{"formula": "RbKCdS2", "sg": "I-4m2, tetragonal", "xc": "r²SCAN", "me* [mₑ]": 0.27}
{"formula": "Cd2Sn2AsP3", "sg": "C2, monoclinic", "xc": "r²SCAN", "me* [mₑ]": 0.05}
{"formula": "B2NP", "sg": "P-4m2, tetragonal", "xc": "r2SCAN+D3(BJ)", "me* [mₑ]": 0.32}
{"formula": "RaGa2Br6", "sg": "R3, rhombohedral", "xc": "rVV10", "me* [mₑ]": 1.17}
{"formula": "SrBaTi2N4", "sg": "P4mm", "xc": "PBEsol", "remark": "doubtful", "me* [mₑ]": 0.22}
{"formula": "In4AlAs5", "sg": "I-4, tetragonal", "xc": "r²SCAN", "me* [mₑ]": 0.04}
{"formula": "Sr2Sc2O5", "sg": "P4/mmm", "xc": "r2SCAN+D3(BJ)", "me* [mₑ]": 0.75}
{"formula": "LiSr2CuAs2", "sg": "P-6m2, hexagonal", "xc": "HSE06", "remark": "doubtful", "me* [mₑ]": 0.13}
{"formula": "NiCN2 (nickel carbodiimide)", "sg": "R-3m, rhombohedral", "xc": "r2SCAN+rVV10", "me* [mₑ]": 0.98}
{"formula": "TiP2S6", "sg": "R3", "xc": "LDA", "me* [mₑ]": 1.17}
{"formula": "Ag2CdGeS2Se2", "sg": "Fmm2, orthorhombic", "xc": "HSE06", "me* [mₑ]": 0.14}
{"formula": "CsKSe", "sg": "F-43m, cubic", "xc": "TASK", "me* [mₑ]": 0.41}
{"formula": "InGeS3", "sg": "P-31m, trigonal", "xc": "rVV10", "me* [mₑ]": 0.15}
{"formula": "Rb2ScGaBr6", "sg": "R-3, rhombohedral", "xc": "PBEsol", "remark": "doubtful", "me* [mₑ]": 0.96}
{"formula": "In2PAs", "sg": "C2/m, monoclinic", "xc": "TM", "remark": "doubtful", "me* [mₑ]": 0.18}
{"formula": "Sr2CdC3N6", "sg": "C2/m, monoclinic", "xc": "r²SCAN", "me* [mₑ]": 0.72}
{"formula": "Sr3SiO", "sg": "Imma, orthorhombic", "xc": "mTASK", "me* [mₑ]": 0.21}
{"formula": "RbScTe2", "sg": "R-3m, rhombohedral", "xc": "HSE06", "me* [mₑ]": 0.57}
{"formula": "Ca3PbGa4O10", "sg": "P1, triclinic", "xc": "PBEsol", "me* [mₑ]": 0.42}
{"formula": "Mg2Cd3STe4", "sg": "R3m, rhombohedral", "xc": "rev-vdW-DF2", "me* [mₑ]": 0.08}
{"formula": "Mg2HgCd3S3Te3", "sg": "P31m, trigonal", "xc": "r2SCAN+SOC", "me* [mₑ]": 0.15}
{"formula": "Sr4SbCl5", "sg": "Immm, orthorhombic", "xc": "rMS-RPBEl", "remark": "doubtful", "me* [mₑ]": 0.47}
{"formula": "BaS2O6", "sg": "R3", "xc": "r2SCAN+D3(BJ)", "me* [mₑ]": 0.86}
{"formula": "Ba2GaTaO6", "sg": "Fm-3m, cubic", "xc": "MS1", "remark": "doubtful", "me* [mₑ]": 1.29}